First-principles data

* 1,2,4-triazole adsorbed on amorphous SiO2 with 2.1 OSiMe3 and 2.1 OH per nm², coverage 0.69 per nm², intact: r²SCAN+rVV10 (remark: not checked against measurements; distant slab atoms move, so it may depend on the cell's size; one small patch, and a learned potential made the glass; the surface is metastable, as it has a lower form) electronic adsorption energy ΔE_ads, exothermic negative -0.81 eV